Simulation summary

According to transition-state theory on optB88-vdW//r2SCAN+rVV10, the reaction Ru(acac)2(CO)2 → Ru(acac)(CO)2* + acac* (Ru(acac)2(CO)2 = bis(acetylacetonato)dicarbonylruthenium) at a full inhibitor layer of acetic acid (bound by AcOH → C2H3O2* + ½ H2; 7.6 per nm²) on bare (0001) face of ruthenium (at a gas pressure of 10 Pa, in a 1.57 nm² simulation cell) (remark: not checked against measurements; a surface atom is drawn up, over an unknown barrier; from a constrained structure, not a true saddle; the final products' energy is unknown; with estimated vibrations) has a log₁₀ of the net reaction rate per surface site (s⁻¹) at 150 °C, side reactions ignored of -78.5, a log₁₀ of the net reaction rate per surface site (s⁻¹) at 250 °C, side reactions ignored of -64.1 and a log₁₀ of the net reaction rate per surface site (s⁻¹) at 350 °C, side reactions ignored of -54.4.

At the transition-state theory on rev-vdW-DF2//r2SCAN+rVV10 level, the reaction Hf(NMe2)4 → C8H23HfN4* + H* (by C-H scission; Hf(NMe2)4 = tetrakis(dimethylamido)hafnium) at a full inhibitor layer of benzenethiol (bound by PhSH → C6H5S* + ½ H2; 2.0 per nm²), less one molecule per cell, on bare W(110) (1.48 nm² cell, gas at 10 Pa) (remark: not checked against measurements; assumes that the H is carried off; with estimated vibrations) shows a log₁₀ of the net reaction rate per surface site (s⁻¹) at 150 °C, side reactions ignored of 4.1, a log₁₀ of the net reaction rate per surface site (s⁻¹) at 250 °C, side reactions ignored of 4.1 and a log₁₀ of the net reaction rate per surface site (s⁻¹) at 350 °C, side reactions ignored of 4.0.

At the transition-state theory on optB88-vdW//r2SCAN+rVV10 level, the reaction C4H9S* → C4H9* + S* at a full inhibitor layer of butanethiol (bound by BuSH → C4H9S* + ½ H2; 5.0 per nm²) on Mo(110), with half a layer of O in threefold hollows (2×1) (1.82 nm² cell) (remark: r2SCAN+rVV10 missed its lab check on layers' densities and losses; the loss may only thin the layer; the product can fall back, so it assumes a further step that takes 1 s; the products may lie far above their lowest places; with estimated vibrations) shows a log₁₀ of the net reaction rate per surface site (s⁻¹) at 150 °C, side reactions ignored of -5.1, a log₁₀ of the net reaction rate per surface site (s⁻¹) at 250 °C, side reactions ignored of -4.2, a log₁₀ of the net reaction rate per surface site (s⁻¹) at 350 °C, side reactions ignored of -3.6 and a log₁₀ of the net reaction rate per surface site (s⁻¹) at 450 °C, side reactions ignored of -3.2.

At the transition-state theory on ωB97M-V//r2SCAN+rVV10 level, the reaction [C6H6N]* + HfCl4 → Cl* + [C6H6N]HfCl3 at a full inhibitor layer of aniline (bound by aniline → C6H6N* + H*; 2.7 per nm²), less one molecule per cell, on bare amorphous Al2O3 (1.11 nm² cell, gas at 10 Pa) (remark: not checked against measurements; from a constrained structure, not a true saddle; one patch of a glass that a learned potential made; the products lie above the transition state; with estimated vibrations) shows a log₁₀ of the net reaction rate per surface site (s⁻¹) at 150 °C, side reactions ignored of -8.5, a log₁₀ of the net reaction rate per surface site (s⁻¹) at 250 °C, side reactions ignored of -3.4 and a log₁₀ of the net reaction rate per surface site (s⁻¹) at 350 °C, side reactions ignored of -0.6.

At the transition-state theory on HSE06-D3(BJ)//r2SCAN+rVV10 level, the reaction [C7H5O2]* + Ru(EtCp)2 → EtCp* + [C7H5O2]Ru(EtCp) (Ru(EtCp)2 = bis(ethylcyclopentadienyl)ruthenium) at a full inhibitor layer of benzoic acid (bound by PhCOOH + OH* → C7H5O2* + H2O; 3.4 per nm²) on amorphous SiO2 with 4.1 OH per nm² (1.45 nm² cell, gas at 10 Pa) (remark: not checked against measurements; from a constrained structure, not a true saddle; one patch of a glass that a learned potential made; the final products' energy is unknown; the slab has a lower form; with estimated vibrations) shows a log₁₀ of the net reaction rate per surface site (s⁻¹) at 150 °C, side reactions ignored of -63.7, a log₁₀ of the net reaction rate per surface site (s⁻¹) at 250 °C, side reactions ignored of -52.2 and a log₁₀ of the net reaction rate per surface site (s⁻¹) at 350 °C, side reactions ignored of -44.3.

According to transition-state theory on optB88-vdW//r2SCAN+rVV10, the reaction O-[C3H9Si]* + ZnEt2 → O-ZnEt* + [C3H9Si]Et (ZnEt2 = diethylzinc) at a full inhibitor layer of (dimethylamino)trimethylsilane (bound by SiMe3(NMe2) + H* → SiC3H9* + C2H7N; 2.5 per nm²), less one molecule per cell, on amorphous HfO2 with 6.7 OH per nm² (1.19 nm² cell, gas at 10 Pa) (remark: not checked against measurements; one patch of a glass that a learned potential made; with estimated vibrations) has a log₁₀ of the net reaction rate per surface site (s⁻¹) at 150 °C, side reactions ignored of -15.6, a log₁₀ of the net reaction rate per surface site (s⁻¹) at 250 °C, side reactions ignored of -12.7 and a log₁₀ of the net reaction rate per surface site (s⁻¹) at 350 °C, side reactions ignored of -10.8.

According to transition-state theory on optB88-vdW//r2SCAN+rVV10, the reaction [C6H6N]* + CCTBA → [C6H6N]Co2(CO)5(C6H10)* + CO (CCTBA = dicobalt hexacarbonyl tert-butylacetylene) at a full inhibitor layer of aniline (bound by aniline → C6H6N* + ½ H2; 4.5 per nm²) on TiN(100) (clean surface) (at a gas pressure of 10 Pa, in a 1.78 nm² simulation cell) (remark: not checked against measurements; from a constrained structure, not a true saddle; the final products' energy is unknown; with estimated vibrations) has a log₁₀ of the net reaction rate per surface site (s⁻¹) at 150 °C, side reactions ignored of -61.6, a log₁₀ of the net reaction rate per surface site (s⁻¹) at 250 °C, side reactions ignored of -50.3 and a log₁₀ of the net reaction rate per surface site (s⁻¹) at 350 °C, side reactions ignored of -42.5.

According to transition-state theory on r2SCAN+rVV10, the reaction C2H2N3* + H2O → triazole + OH* at a full inhibitor layer of 1,2,4-triazole (bound by triazole → C2H2N3* + ½ H2; 5.4 per nm²) on bare Cu(111) (1.48 nm² cell, gas at 10 Pa) (remark: this method missed its lab check on layers' densities and losses; an upper limit; from a constrained structure, not a true saddle; includes a rearrangement of the surface; other bonds change too; the loss may only thin the layer; with estimated vibrations) has a log₁₀ of the net reaction rate per surface site (s⁻¹) at 150 °C, side reactions ignored of -0.9, a log₁₀ of the net reaction rate per surface site (s⁻¹) at 250 °C, side reactions ignored of 0.4, a log₁₀ of the net reaction rate per surface site (s⁻¹) at 350 °C, side reactions ignored of 1.4 and a log₁₀ of the net reaction rate per surface site (s⁻¹) at 450 °C, side reactions ignored of 2.0.